- Cl-adsorbed Si(111) (θ = 3.9 Cl/nm², clean starting surface: 2×2 with adatoms and rest atoms), 1.53 nm² supercell: r²SCAN+rVV10 (remark: from a provisional projection) initial-state average ICOHP of the back bonds to Si left unbroken, for surface Si that gains 1 added Cl neighbors -4.62 eV, ⟨ICOHP⟩ of intact Si–Si backbonds, after modification, surface Si with 1 added Cl -4.48 eV